Ir₂Zn₃ [P-3m1, No. 164] by PET-OMat-S (machine-learned potential) => shear modulus (Hill average) 43.21 GPa, Young's modulus (Hill average) 117.5 GPa, elastic constant C11 207.0 GPa, elastic constant C12 108.3 GPa, elastic constant C13 81.44 GPa, elastic constant C33 304.6 GPa
CuHg₂GaS₄ [I-4, No. 82] by PET-OMAD-S (machine-learned potential) => shear modulus (Hill average) 21.96 GPa, Young's modulus (Hill average) 59.58 GPa, elastic constant C11 87.46 GPa, elastic constant C12 61.97 GPa, elastic constant C13 60.70 GPa, elastic constant C33 82.46 GPa
Pb2Fe2OS2F2 [I4/mmm] by PET-OMat-S (machine-learned potential) => shear modulus (Hill average) 29.78 GPa, Young's modulus (Hill average) 78.52 GPa, elastic constant C11 143.3 GPa, elastic constant C12 67.49 GPa, elastic constant C13 41.91 GPa, elastic constant C33 88.34 GPa
Cd₂Hg₂SSe₂Te [C2, No. 5] by Stillinger-Weber (force field) => shear modulus (Hill average) 23.69 GPa, Young's modulus (Hill average) 61.76 GPa, highest zone-centre vibration of the computed cell 338.5 cm⁻¹, energy of mixing from Cd4SSe2Te and Hg4SSe2Te in the I-42m structure -0.385 meV/atom, Poisson's ratio (Hill average) 0.304, longitudinal speed of sound in a polycrystal 3.497 km/s
MnMg₃Se₄ [P-42m, No. 111] by MACE-MPA-0 (machine-learned potential) => shear modulus (Hill average) 16.28 GPa, Young's modulus (Hill average) 43.83 GPa, highest zone-centre vibration of the computed cell 300.1 cm⁻¹, Poisson's ratio (Hill average) 0.346, longitudinal speed of sound in a polycrystal 4.492 km/s, transverse speed of sound in a polycrystal 2.180 km/s
ZrTi₅Sn₂ [I4/mmm, No. 139] by SevenNet-l3i5 (machine-learned potential) => shear modulus (Hill average) 18.51 GPa, Young's modulus (Hill average) 52.56 GPa, highest zone-centre vibration of the computed cell 197.6 cm⁻¹, Poisson's ratio (Hill average) 0.420, longitudinal speed of sound in a polycrystal 4.629 km/s, transverse speed of sound in a polycrystal 1.722 km/s
Al₃BiSb₂O₆ [C2/m, No. 12] by MACE-MPA-0 (machine-learned potential) => shear modulus (Hill average) 61.02 GPa, Young's modulus (Hill average) 160.8 GPa, highest zone-centre vibration of the computed cell 572.1 cm⁻¹, energy of mixing from AlBiO2 and AlSbO2 in the C2/m structure 0.265 meV/atom, Poisson's ratio (Hill average) 0.317, longitudinal speed of sound in a polycrystal 5.916 km/s
BaC2N2Se2 [C2/c] by PET-OMat-S (machine-learned potential) => shear modulus (Hill average) 11.72 GPa, Young's modulus (Hill average) 29.08 GPa, Poisson's ratio (Hill average) 0.241, longitudinal speed of sound in a polycrystal 3.203 km/s, transverse speed of sound in a polycrystal 1.872 km/s, elastic Debye temperature 212.4 K
SrTaIr2Al [I-4m2] by PET-MAD-S 1.6 (machine-learned potential) => shear modulus (Hill average) 52.49 GPa, Young's modulus (Hill average) 138.0 GPa, elastic constant C11 179.1 GPa, elastic constant C12 96.72 GPa, elastic constant C13 90.61 GPa, elastic constant C33 200.3 GPa
Li₂BaCaBi₂ [P-3m1, No. 164] by DFT-PBEsol => shear modulus (Hill average) 26.58 GPa, Young's modulus (Hill average) 62.85 GPa, elastic constant C11 73.29 GPa, elastic constant C12 13.92 GPa, elastic constant C13 16.70 GPa, elastic constant C33 56.99 GPa
Pt₅Al [P4/mmm, No. 123] by EAM (force field) => shear modulus (Hill average) 57.64 GPa, Young's modulus (Hill average) 159.6 GPa, elastic constant C11 332.7 GPa, elastic constant C12 183.8 GPa, elastic constant C13 197.8 GPa, elastic constant C33 260.2 GPa
WNb₃C₃ [R3m, No. 160] by DFT-PBEsol => shear modulus (Hill average) 153.8 GPa, Young's modulus (Hill average) 392.9 GPa, elastic constant C11 511.9 GPa, elastic constant C12 164.4 GPa, elastic constant C13 197.7 GPa, elastic constant C33 508.0 GPa
BiSb₅WO₁₂ [P1, No. 1] by MACE-MPA-0 (machine-learned potential) => shear modulus (Hill average) 12.53 GPa, Young's modulus (Hill average) 30.82 GPa, highest zone-centre vibration of the computed cell 806.5 cm⁻¹, energy of mixing from Bi6WO12 and Sb6WO12 in the R-3 structure 2.452 meV/atom, Poisson's ratio (Hill average) 0.229, longitudinal speed of sound in a polycrystal 2.421 km/s
Bi3SbNb4O16 [P1] by DFT-PBEsol (remark: doubtful: the cell isn't fully relaxed) => shear modulus (Hill average) 47.66 GPa, Young's modulus (Hill average) 120.5 GPa, highest zone-centre vibration of the computed cell 868.5 cm⁻¹, energy of mixing from BiNbO4 and SbNbO4 in the P-1 structure -1.115 meV/atom, Poisson's ratio (Hill average) 0.264, longitudinal speed of sound in a polycrystal 4.589 km/s
Hf₄Pt₄ZnHg₃ [P-1, No. 2] by MACE-MPA-0 (machine-learned potential) (remark: doubtful: it relaxed to a cell whose proportions differ from the given one's by over 8%) => shear modulus (Hill average) 31.88 GPa, Young's modulus (Hill average) 87.88 GPa, highest zone-centre vibration of the computed cell 148.3 cm⁻¹, energy of mixing from HfPtZn and HfPtHg in the Cmcm structure 11.05 meV/atom, Poisson's ratio (Hill average) 0.378, longitudinal speed of sound in a polycrystal 3.209 km/s
VNi₂Zn [P4/mmm, No. 123] by MACE-MPA-0 (machine-learned potential) => shear modulus (Hill average) 70.24 GPa, Young's modulus (Hill average) 184.5 GPa, elastic constant C11 250.8 GPa, elastic constant C12 86.14 GPa, elastic constant C13 142.9 GPa, elastic constant C33 249.9 GPa